Calculated properties

| Compound | Symmetry | Case | Method | Remark | Result |
|---|---|---|---|---|---|
| bare Mo(110) slab | - | surface Mo atom (bonded to H and 10 Mo, and to Si of the adsorbate; level with the adsorbate-free surface's top heavy atom; one of 4 alike) beside intact adsorbed Si2H6, areal coverage of 0.89 per square nanometer | r2SCAN+rVV10 | partly dissociated, with a bond stretched by over 18%; at best metastable, as a reacted form is lower | Mo-H bond distance 1.85 Å; shortest Mo-Mo bond distance 2.69 Å; longest Mo–Mo bond length 3.18 Å; bond length between surface Mo and adsorbate Si 2.58 Å |
| aqueous oxidation of the Si-H bond of Si(NH2)3-H (a cluster model of hydrogen-rich nitride or polysilazane) by peracetic acid | - | multistep oxidation in 1 M etchant with 3 extra explicit solvent waters | ωB97M-V/SMD//B3LYP-D4 | this method missed its lab check; the vibrations don't confirm a saddle | relative Gibbs energy of TS1 (Si-O formation, 25 °C, separated reactants taken as zero) 22.7 kJ/mol |
| C + Re system (two neutral atoms in free space) | - | ΔE = E_pair − ΣE_atom, lowest electronic state identified | scalar-relativistic LDA | not checked against measurements | V(r = 0.5 Å) 678.2 eV; V(r = 0.6 Å) 374.1 eV; V(r = 0.7 Å) 211.4 eV |
| gas-phase reaction Hf(MeCp)2(CH3)2 + Si(OH)(NH2)3 → Hf(OSi(NH2)3)(MeCp)(CH3)2 + MeCpH | - | second reactant: a molecular model of a silanol on nitride; surface modeled: silicon nitride; MeCpH: 1-methylcyclopentadiene | ωB97M-V//ωB97X-D3(BJ) | - | Eckart tunnelling correction κ for the highest-energy TS at 100 °C 3.5; Eckart tunnelling correction κ for the highest-energy TS at 200 °C 2.1; Eckart tunnelling correction κ for the highest-energy TS at 300 °C 1.6; Eckart tunnelling correction κ for the highest-energy TS at 400 °C 1.4 |
| amorphous oxide with a metal composition of In:Ga:Zn = 4:2:3 | - | O atom (bonded to 2 In and 1 Ga; 2.85 Å from the defect) at an O vacancy holding one H (charge +1; as H on metal; the missing O was bonded to 3 In and 1 Zn; nearest metals In at 1.9 Å, Zn at 2.0 Å, In at 2.5 Å, In at 3.1 Å and Zn at 3.5 Å) | r²SCAN | not checked against measurements; a learned potential made the glass; without the cell's charged background, about 0.2 eV higher per unit of positive charge; with the core hole its sign may differ | initial-state O 1s core-level shift (CLS) from the mean O binding energy in the defect-free film 0.42 eV; initial-state O 1s core-level shift (CLS) from the same atom's binding energy in the pristine structure 0.28 eV |
| C₂H₆ on (131)-oriented C54 TiSi₂ with a mixed Si/Ti terminating layer (crystal axes chosen so that a < b < c) | - | - | rev-vdW-DF2 | - | smallest bond length between C of the adsorbate and Ti of the surface 2.58 Å; smallest bond length between H of the adsorbate and Ti of the surface 2.15 Å; longest carbon-hydrogen bond length in the adsorbate 1.12 Å; C–C bond length in the adsorbate 1.52 Å |
| the gas-phase dissociation As(vinyl)2⁻ → As(vinyl)⁻ + C2H3 | - | - | ωB97M-V//ωB97X-D3(BJ) | not checked against measurements | dissociation energy at 0 K 3.31 eV |
| an O vacancy in amorphous In-Ga-Zn oxide (In:Ga:Zn = 10:1:1) | - | 177-atom sample no. 5, Fermi level at the conduction band minimum, against ½O2 | DD-PBE0 | a learned potential made the glass; not checked against measurements | ΔEf(min) + ΔEm(long-range) for charge state +2 2.98 eV |
| the aqueous cleavage of the B-O bond of BF2-OSi(OH)3 (a cluster model of borosilicate glass) by OH⁻ | - | 3 further explicit waters, etchant at 1 mol/L, associative path | PBE0-D3(BJ)/SMD//B3LYP-D4 | this method missed its lab check | G(reactant complex) − G(separated reactants) at 25 °C -26.2 kJ/mol; G_rel of the intermediate (adduct, 25 °C, separated reactants as reference) -109.9 kJ/mol; Gibbs energy ΔG of the post-reactive complex relative to the reactants at infinite separation (25 °C) -108.5 kJ/mol |
| V + Nb system (two neutral atoms in free space) | - | lowest state found, classical two-body scattering using the repulsive portion of V(R), COM collision energy | scalar-relativistic PBE0 | not checked against measurements | σm at 100 eV 3.58 Å²; σm at 300 eV 2.35 Å²; σm at 1000 eV 1.33 Å²; σm at 3000 eV 0.669 Å² |
| aqueous Si-N scission with HF as the etching species (Si(CH₃)(NH₂)₂-NHSiH₃ cluster for SiCN) | - | microsolvated by 3 extra waters, 1 mol/L etchant, associative route | B3LYP-D4/C-PCM | this method missed its lab check; probably overstates the barrier, as another protonated group would leave first; ωB97M-V's Si-N barriers are far below those from measured etch rates | Gibbs free energy rise ΔG (25 °C, between the two barrier-defining points of ωB97M-V) 49.7 kJ/mol |
| amorphous Si₃N₄ with NH₂ and NH surface densities of 4.3 and 4.3 nm⁻² | - | etch step (*N)3Si(NH2) + H2O(g) → (*N)3Si(OH) + NH3(g) (H2O replacing NH2), scission of the 1.72 Å bond at the Si with starting Si-N bonds of 1.72, 1.75, 1.77 and 1.77 Å, in-plane cell area 1.16 nm² | r2SCAN+rVV10 | its edge-sharing tetrahedra may be unusually reactive; one patch of a glass that a learned potential made; one site of one small amorphous model; the surface is metastable, as it has a lower form | slab HOMO energy vs. vacuum after reaction, with any gas-phase product removed -4.69 eV; bottom of the slab's unoccupied states relative to vacuum at the end of the step, with any evolved gas removed -0.87 eV; Δμ⊥ per cell (outward positive, post-step minus pre-step surface, any gas product gone) -0.11 e Å |
| gas-phase reaction BiMe2Br → BiMe2 + Br | - | - | CCSD(T)//PBE0-D3(BJ) | not checked against measurements | ΔH_diss(298 K) of the bond 275.3 kJ/mol |
| zinc-blende boron nitride | - | Nᵢ center, charge +1, spin 1, about D2d symmetry, nucleus: N with 4 B at 1.52 to 1.58 Å, 2.25 Å from the atom with the most spin, mean of 8 alike | HSE06 | - | isotropic hyperfine parameter A_iso of ¹⁴N 4.47 MHz; dipolar hyperfine coupling T of ¹⁴N (A∥ = A_iso + 2T) 1.35 MHz; net unpaired spin inside the atomic Voronoi polyhedron 0.038 electrons; s-orbital spin population in the atom's PAW sphere 0.003 electrons; PAW-sphere p spin population of the atom 0.028 electrons |
| two H sitting in one O vacancy of amorphous InGaZnO₄ | - | - | r²SCAN | a learned potential made the glass; not checked against measurements; the RPA puts such levels lower in energy; some of its traps are shallow in r2SCAN, and may ionise in a larger cell | site-to-site variation (standard deviation) of the +2/0 defect level 0.22 eV; transition energy E(+2/0), standard deviation over sites, after any downhill jump in each charge state 0.28 eV |
| Ta_3/α-cristobalite SiO₂(101), F coverage 4.9 per nm² | - | before reaction with the surface | r2SCAN+rVV10 | this method missed its lab check; rests on an intact structure that is metastable against reacting with the surface; the flat form isn't level | energy of the heaped or upright form less the flat-lying form 0.41 eV |
| dipolar dissociation (DD) channel e⁻ + AsOBr₂ → O⁻ + [AsBr₂]⁺ + e⁻ (gas phase) | - | - | CCSD(T)//ωB97X-D3(BJ) | not checked against measurements | Eth (thermochemical, 0 K) 10.36 eV |
| InP (indium phosphide) | - | Mg_In center, net charge -1 e | HSE06 | - | onsite force constant Φii of the magnesium atom along any direction 6.6 eV/Å² |
| In-Ga-O in the amorphous phase (In:Ga at. ratio 3:1) | - | O atom (bonded to 2 In and 1 Ga; 2.70 Å from the defect) at an O vacancy (charge +2; the missing O was bonded to 2 In and 1 Ga; nearest metals In at 2.4 Å, In at 2.5 Å, Ga at 3.0 Å, In at 3.2 Å and Ga at 3.4 Å) | HSE06 on r2SCAN geometries | such values missed their lab check; a learned potential made the glass | ¹⁷O quadrupolar coupling constant C_Q 6.01 MHz |
| gas-phase reaction Mo(NMe2)4 + H2O → Mo(NMe2)3(OH) + HNMe2 | - | - | PBE0-D3(BJ) | not checked against measurements; the barrier from the reactants' complex may be much higher | one-step enthalpic barrier at 298 K, measured from the isolated reactants 8.9 kJ/mol; single-step activation entropy from isolated reactants at T = 298 K, p = 1 bar -157 J/(mol K) |
| a shorted capacitor of polar (Pca21) Hf0.5Zr0.5O2 (001) between W(110) electrodes | - | 8 cation planes thick, ordered alloy, bcc W strained to fit the film, abrupt single-domain model, polarization counted from cubic fluorite, with 1/2 O removed and 1/2 F added for each outermost cation at its top interface | PBEsol on r2SCAN+rVV10 geometries | not checked against measurements; such voltages were far off in lab checks, mostly with the wrong sign | internal bias voltage at zero displacement field (top minus bottom electron barrier height) -0.18 V |
| Th at the coincidence boundary between Ir (111) and hexagonal wurtzite AlN (0001̄) terminated by N | - | 1 solute per 0.77 nm², 4:3 surface unit cell match, twist angle 30°, AlN strain 1% and 1% | r²SCAN | not checked against measurements; an idealized interface, with no sites tried inside the AlN | segregation energy at the most stable site, relative to a substitutional site in bulk Ir (negative = favorable segregation) -4.16 eV |
| antipolar orthorhombic (Pbca) HfO₂ doped with 3.12 cat.% Sr, charge-compensated by oxygen vacancies on 1.56% of the O sites | - | -2% biaxial strain relative to the polar phase's (001) plane, lowest-energy orientation for this phase, one Hf₃₁SrO₆₃ SQS cell | LDA | not checked against measurements | film energy relative to the polar orthorhombic phase (Pca2_1) film -48.4 meV per formula unit |
| lone Zr atom on a substrate-free h-BN monolayer having a divacancy | - | - | rev-vdW-DF2 on r2SCAN+rVV10 geometries | the same calculation in r2SCAN+rVV10 missed its lab check; an electronic state is unsure | saddle-point energy for passing through, measured from the free-atom limit -7.87 eV; energy relative to an adatom on the pristine sheet at the transition state for passing through -6.78 eV |
| amorphous HfSiO4 | - | reaction Si-O + H2O → Si-OH + H-O of one molecule with one Si-O bond, at one 1.62 Å bond picked as typical, with the attacked Si bonded to 4 O, and the leaving O to 2 Si at an angle of 140° to the bond | r2SCAN+rVV10 | a learned potential made the glass; other bonds change too | ZPE correction to the energy of the unreacted molecule next to the bond (relative to the free gas and bare glass) 0.12 eV; change in zero-point energy on reaction (from the free molecule and the empty glass) 0.12 eV |
| complexation reaction [NiF₂(H₂O)₄] + F⁻ ⇌ [NiF₃(H₂O)₃]⁻ + H₂O in aqueous solution | - | - | LC-ωPBE-D3(BJ)/SMD//B3LYP-D4 with no outer waters | the same calculation in ωB97M-V/SMD missed its lab check; the method's mean absolute error on like measurements is 8.8 log units | log stability constant (log₁₀ K) at 25 °C 6.9 |
| reaction Al(N(CH3)2)2(CH3)* → Al(N(CH3)2)2* + CH3* on Al-terminated Al3Ti(110) | - | - | optB88-vdW//rev-vdW-DF2 | this method puts whole depositions too far uphill | surface reaction energy ΔE, each adsorbate in its own cell 0.36 eV |
| Si (silicon) | - | vanadium interstitial migration, path: the lowest for long-range travel, charge +2 | PBEsol | - | migration energy ΔEm 1.66 eV |
| elementary step Ti(CH₃C(CH₂)CH₃)(CH₃)Cl₂* → Ti(CH₃)Cl₂* + CH₃C(CH₂)CH₃* over γ-TiAl(110) with Al termination | - | - | harmonic transition-state theory on RPBE//rev-vdW-DF2 | no saddle, as the path falls straight to the products | decadic logarithm of the forward rate coefficient in s⁻¹ at 200 °C 13.0; decadic logarithm of the forward rate coefficient in s⁻¹ at 300 °C 13.1; decadic logarithm of the forward rate coefficient in s⁻¹ at 400 °C 13.1 |
| Ru (ruthenium) | P6₃/mmc | P replacing Ru at the I1 fault, (0001) plane, | r²SCAN | not checked against measurements | ΔE_seg (site adjacent to the fault plane, nearest position, negative = segregation favored) -0.263 eV |
| diamond (carbon) | - | Sn_C center | r²SCAN | this charge state isn't settled | distance between Sn and its nearest neighbor C in the +1 charge state 1.87 Å; off-center distance of the Sn dopant, charge state +1 0.01 Å |
| AlAs (aluminum arsenide) | - | Va_As-Va_Al, most stable geometry for each charge state | DD-r2SCAN | not checked against measurements | minimum eigenvalue of the elastic dipole tensor P(q = -2), electron chemical potential at the VBM (positive for a defect that expands the host) -14.0 eV; middle principal elastic dipole moment at charge -2, Fermi level at VBM (sign convention: positive expands the crystal) -14.0 eV; most positive principal value of the elastic dipole tensor for charge state -2, Fermi level pinned at the VBM (positive for an expansive defect) -8.9 eV |